Simulation summary

At the DFT-PBE level, HfGeO4 [I-4m2] shows a lowest optical-branch frequency at the BZ center (negative for an imaginary mode) of 135.4 cm⁻¹, an ε∞ (isotropic average) of 4.243, a long-wavelength index of refraction (isotropic average) of 2.060 and a birefringence n∥ − n⊥ relative to the optic axis of 0.010.
At the DFT-PBE level, CuAu-I Al0.5In0.5As ((001) in-plane biaxial strain of -1.2%) shows an average electron effective mass of 0.06 m_0.